Simulation summary

compound	case	method	remark	result
reaction cyclo[CH(SiH)CHCHCHCH]* → cyclo[CH(Si)CHCHCHCH]* + H* on Ni/Si-terminated NiSi(010) (axes b < a < c)	-	rev-vdW-DF2	this method missed its lab check	intrinsic activation energy of the surface step, from the adsorbed reactant 0.63 eV
H2O* → OH* + H* on Ir(111) already carrying 9.7 × 10¹⁴ O adatoms/cm²	supercell area of 1.03 nm²	rev-vdW-DF2	this method missed its lab check on clean surfaces' barriers; the layer rearranges into a higher form than its reference, and a lower one may exist; the search may have missed a lower arrangement of the layer	intrinsic activation energy of the surface step, from the adsorbed reactant 1.25 eV; activation barrier for the back reaction starting from separately adsorbed products 0.27 eV; energy of the activated complex relative to the reactant in the gas phase 0.93 eV; ETS(covered) − ETS(clean), both relative to the gas phase 0.67 eV